Calculated properties

PBEsol predicts that ZrNbN2 (space group P-6m2, #187) ((0001) in-plane biaxial strain of -0.5%) has a lowest optical-branch frequency at the BZ center (negative for an imaginary mode) of 166.4 cm^-1.
PBEsol predicts that SnGe3 (space group P-3m1) (+1.5% biaxial strain in the (0001) plane) has a lowest optical-branch frequency at the BZ center (negative for an imaginary mode) of 36.33 cm^-1.
PBEsol gives perovskite Ti3AlC a lowest optical-branch frequency at the BZ center (negative for an imaginary mode) of 226.7 cm^-1.
LDA predicts that AlB2-type niobium diboride has a lowest optical-branch frequency at the BZ center (negative for an imaginary mode) of 437.0 cm^-1.